| Formula | Symmetry | Functional | States at the Fermi level [per eV per atom] |
|---|---|---|---|
| BaLa2O2 | I4/mmm | r2SCAN+rVV10 | 0.51 |
| TcMg2Sc2 | I4/mmm | r2SCAN | 0.64 |